DFT results

- near-interfacial Si-site C in the Al2O3/4H-SiC(0001) system, in 4H-SiC, 4.2 Å from interface 1 on the Si face (0001) facing Al2O3, bonded to 4 C: r2SCAN (remark: one site in one model; shallow levels aren't counted) equilibrium defect charge for any Fermi-level position in the band gap of 4H-SiC 0.00 e